DFT results

ωB97M-V/SMD//B3LYP-D4 run on attack of aqueous HF on Si(SiH₃)₃–H (molecular model of Si) with Si–H bond rupture, with 1 more explicit water and 1 M etchant, direct path bypassing any adduct (remark: this method missed its lab check) finished: ΔE_elec of the reactant complex vs. separated reactants = -11.3 kJ mol⁻¹, electronic energy of the transition state in which Si-F forms, Si-H breaks and 2 H are transferred, measured from the separated reactants = 111.8 kJ mol⁻¹, electronic energy change from the isolated reactants to the product complex = -52.0 kJ mol⁻¹